| crystal | symmetry | system | theory | remark | result |
|---|---|---|---|---|---|
| an O vacancy in amorphous In-Ga-Zn oxide (In:Ga:Zn = 3:1:2) | - | mean over samples | DD-PBE0 + transition-state theory with r²SCAN prefactors | a learned potential made the glass; not checked against measurements | common logarithm of the defect's effective diffusion coefficient in cm² s⁻¹, 100 °C, EF = EC, trapping at charge 0 included -21.3; common logarithm of the defect's effective diffusion coefficient in cm² s⁻¹, 200 °C, EF = EC, trapping at charge 0 included -17.0; common logarithm of the defect's effective diffusion coefficient in cm² s⁻¹, 300 °C, EF = EC, trapping at charge 0 included -14.3; common logarithm of the defect's effective diffusion coefficient in cm² s⁻¹, 400 °C, EF = EC, trapping at charge 0 included -12.3 |
| slab model of the tetragonal HfO₂ (101) surface (P42/nmc, free-standing, 6 cation layers) | - | indexing cell: 3.6 × 3.6 × 5.2 Å, supercell: 1×2, surfaces: bare | r²SCAN+rVV10 | not checked against measurements; it may have no barrier to the lower form; only metastable; the k-mesh can miss a band edge | χ (bulk CBM, two-surface average) 2.41 eV |
| homogeneous gas reaction in which Ni(PF₃)₃ oxidatively adds SiH₄ to afford NiH(SiH₃)(PF₃)₃ | - | - | PW6B95-D3(BJ)//ωB97X-D3(BJ) | the same calculation in ωB97M-V missed its lab check on transition metals' reaction enthalpies; a species has a lower, rearranged form; a species is a high-lying triplet, not what would really form | 298 K reaction enthalpy 168.0 kJ mol⁻¹ |
| substitutional Nb on the Hf site in freestanding 1T-HfSe₂ monolayer | - | - | hybrid DFT (HSE06) | such values missed their lab check | E(+1/0) - E_VBM 0.39 eV; E_CBM - E(+1/0) 0.97 eV; position of the +1/0 defect transition level relative to E_vac -5.75 eV; E(0/−1) - E_VBM 0.96 eV; E_CBM - E(0/−1) 0.40 eV; position of the 0/-1 defect transition level relative to E_vac -5.18 eV |
| α-quartz SiO2 | P3221 | F on O's site next to interstitial H, charge -1, spin 1/2, about C1 symmetry, nucleus: O with 2 Si at 1.61 to 1.65 Å, 1.65 Å from the atom with the most spin | hybrid DFT (HSE06) | this charge is never the stable one | ¹⁷O isotropic hyperfine coupling constant -14.6 MHz; ¹⁷O anisotropic HFCC A_aniso (A∥ = A_iso + 2A_aniso) -2.41 MHz; quadrupolar coupling constant χ of oxygen-17 -5.87 MHz; asymmetry parameter of the electric-field-gradient (EFG) tensor 0.14; net unpaired spin inside the atomic Voronoi polyhedron 0.015 electrons; local s-channel spin population (PAW-sphere projection) 0.002 electrons |
| silicon-I | - | substitutional Co (CoSi), charge state -1, free-carrier scattering neglected, defect concentration 1 × 10²⁰ cm⁻³ | r²SCAN + T-matrix and Boltzmann transport | this method missed its lab check on dopants that give free carriers; rough, as its electronic state depends on the k-points; its structure depends on the supercell's size | κL (300 K, defect mass perturbation only) 120 W m-1 K-1; phonon thermal conductivity at 300 K with defect-induced force-constant changes but no mass difference 61.7 W m-1 K-1 |
| the aqueous cleavage of the Si-O bond of Si(OH)F2-OSiH3 (a cluster model of SiO2) by NH2OH (by its O) | - | 3 further explicit waters, etchant at 1 mol/L, associative path | ωB97M-V/SMD//B3LYP-D4 | this method missed its lab check | Gibbs free energy of the third intermediate (adduct) relative to the separated reactants at 25 °C 44.8 kJ mol⁻¹; G(TS4) − G(separated reactants) for Si-O cleavage at 25 °C 45.3 kJ mol⁻¹; ΔG of the product complex vs. separated reactants (25 °C) 8.1 kJ mol⁻¹ |
| gas-phase dissociative electron attachment e⁻ + AlMe2(NMe2) → AlMe(NMe2) + CH3⁻ | - | - | ωB97M-V//ωB97X-D3(BJ) | not checked against measurements | 0 K thermochemical limit for the reaction 3.65 eV |
| OSG (SiCOH) with two methyl groups per three Si atoms (modeled as Si₂₇C₁₈O₄₅H₅₄) | - | reaction Si-CH3 + CH3OH → Si-OCH3 + CH4 of one molecule with one Si-CH3 bond, 3-bond average, typical sites | r²SCAN+rVV10 | this method missed its lab check on reaction energies; the glass is a bond-switching model | overall reaction energy from the separated molecule and glass to the reacted glass and gaseous by-product (negative if exothermic) -1.27 eV |
| amorphous InGaZnO4 (cooled at 3 K/ps) | - | In atom (bonded to 6 O; 2.85 Å from the defect) at interstitial H (charge -1; as a hydroxyl; nearest metals Ga at 2.3 Å, Ga at 2.5 Å, In at 2.7 Å, In at 2.9 Å and Ga at 2.9 Å) | HSE06 on r²SCAN geometries | such values missed their lab check, which had only other elements; a learned potential made the glass; it may ionize in a larger cell; metals trap two of the electrons, and in HSE06 such forms are almost never as stable as charge +1; includes a lasting rearrangement of the glass; the sign means little, as η is near 1 | ¹¹⁵In NQCC (C_Q) 224 MHz |
| gas-phase reaction Ge(OiPr)2 → Ge(OH)(OiPr) + propene | - | - | transition-state theory on r²SCAN-D4//PBE0-D3(BJ) | not checked against measurements | lg(k∞/s⁻¹) at T = 200 °C -12.2; lg(k∞/s⁻¹) at T = 300 °C -7.6; lg(k∞/s⁻¹) at T = 400 °C -4.4 |
| AlN:Sc (16.7 cat%), layered hexagonal structure with the layers fixed flat | - | in-plane cell vectors of the wurtzite phase's (0001) plane scaled by +2% biaxial strain, one special quasi-random Al₄₀Sc₈N₄₈ cell | DFT-PBEsol | not checked against measurements | lattice parameter a 3.251 Å; c lattice parameter 4.345 Å |